First-principles data

Formula & Symmetry & System & Theory & Remark & Result \\
\hline
zinc-blende GaP & F-43m & Cd on Ga's site next to S on P's site, charge 0, atom: S with 3 Ga at 2.39 Å and 1 Cd at 2.61 Å, part of the defect & r2SCAN & - & ground-state Bader charge of S -0.88 e \\
2H-MoS2 & P63/mmc & Nb atom occupying a Mo lattice site, 2H polytype, at the measured lattice, charge -1, atom: S with 2 Mo at 2.41 Å and 1 Nb at 2.44 Å, 2.4 Å from the defect & r2SCAN & - & ground-state Bader charge of S -0.71 e; change in S Bader charge relative to the perfect crystal -0.09 e \\
zinc-blende ZnS(110) with one H2S per top-layer Zn, one third dissociated to SH + H & - & surface S atom (bonded to H and Zn, and to Zn of the adsorbate; 0.1 Å below the adsorbate-free surface's top heavy atom; one of 2 alike) beside the adsorbed product of the step S-H* + ZnEt2 → S-ZnEt* + C2H6, 0.82 nm⁻² coverage & r2SCAN on r2SCAN+rVV10 geometries & the surface is metastable, as it has a lower form; the product may have lower forms & ground-state Bader charge of S -0.38 e; Bader atomic charge q(S) in the core-hole final state, hole charge counted -0.27 e; range of initial-state S 2p3/2 core-level shifts among like atoms (max − min) 0.24 eV \\
TaC & Fm-3m & S migration by the interstitial mechanism, at rest S takes a site of C and pushes that atom out, at the highest saddle for diffusion in three dimensions, S next to 4 C and 3 Ta & r2SCAN & - & partial charge on sulfur from Bader analysis -0.52 e; V_Bader(S) 11.0 Å3 \\